PBEsol gives cubic Li2S a computed energy gap of 3.20 eV.

PBE gives Au2Hf in I4/mmm, tetragonal a cell volume per atom of 18.8 Å³/atom.

revPBE+D3, Reuss's bound, as under hydrostatic pressure gives Cs2W3O12Te in P6_3, hexagonal a compression modulus of 39 GPa.

HSE06 gives CuCaP2O7 in P2_1/c, monoclinic (at the r2SCAN geometry) (remark: on the structure from r²SCAN, of the electrons alone, at long wavelengths) a refractive index of 1.68 and a Δn of 0.0587.